Simulation summary

Crystal, Symmetry, System, Functional, Remark, Result
Nb2O5, P-1, at 4 GPa, AK13, -, mh* (harmonic average over directions) 2.346 m_0
C6H3F3, "C2/c, no. 15", at 1.5 GPa, rVV10, doubtful, mh* (harmonic average over directions) 3.381 m_0
SeS, "P1, no. 1", +1% biaxial strain in the (001) plane, rMGGAC, doubtful, mh* (harmonic average over directions) 0.894 m_0
Cd3Hg2S5, Imm2, +1.5% biaxial strain in the (001) plane, GGA-PBEsol, doubtful: the gap is so narrow that the bands may be inverted, mh* (harmonic average over directions) 0.117 m_0
CaSO, "Imm2, no. 44", -, GGA-PBEsol, -, mh* (harmonic average over directions) 1.175 m_0
Sn3Br4I2, P-3m1, -1% biaxial strain in the (0001) plane, r²SCAN, -, mh* (harmonic average over directions) 1.359 m_0
bismuthinite (Bi2S3), Pnma, +3% biaxial strain in the (100) plane, DFT-LDA, -, mh* (harmonic average over directions) 1.683 m_0
Pb3CdSeTe3, "Cm, no. 8", +1% biaxial strain in the (001) plane, GGA-PBEsol, -, mh* (harmonic average over directions) 0.195 m_0; E_strained − E_unstrained 1.489 meV/atom; mean biaxial stress (tension positive) 0.800 GPa
In2HfBr2I4, C2/m, +3% biaxial strain in the (100) plane, GGA-PBEsol, doubtful, mh* (harmonic average over directions) 0.743 m_0
LaMoN3, P21/m, -, r²SCAN, doubtful, mh* (harmonic average over directions) 1.084 m_0
face-centered cubic Ar, -, at 4.5 GPa, r2SCAN+D3(BJ), doubtful, mh* (harmonic average over directions) 1.536 m_0
MgCu2SiSSe3, Cm, -1.6% biaxial strain in the (001) plane, r²SCAN, -, mh* (harmonic average over directions) 0.516 m_0; E_strained − E_unstrained 2.854 meV/atom; mean biaxial stress (tension positive) -1.379 GPa
Pb3Te2Br2, "C2/m, no. 12", -, r²SCAN, -, mh* (harmonic average over directions) 0.370 m_0; Voigt–Reuss–Hill shear modulus 8.24 GPa; Hill-averaged Young's modulus 20.84 GPa; Poisson's ratio (Voigt–Reuss–Hill average) 0.265; polycrystalline longitudinal elastic wave velocity vl 2.002 km/s
ilmenite CdSnO3, -, -1.2% uniaxial strain along [1-100], HSE, doubtful, mh* (harmonic average over directions) 2.514 m_0
Cd6S2Se3Te, Pm, +1.6% uniaxial strain along [001], GGA-PBEsol, doubtful: the gap is so narrow that the bands may be inverted, mh* (harmonic average over directions) 0.150 m_0
InGaZnO4, R3m, +3% biaxial strain in the (11-20) plane, GGA-PBEsol, doubtful, mh* (harmonic average over directions) 0.927 m_0